Simulation summary

Tl3AsTe3 in P213
functional: HSE06 hybrid DFT
calculated band gap: 0.89 eV

Ca$_{2}$Al$_{2}$Ge$_{2}$Te in P6$_{3}$mc
functional: HSE06 hybrid DFT
calculated band gap: 0.32 eV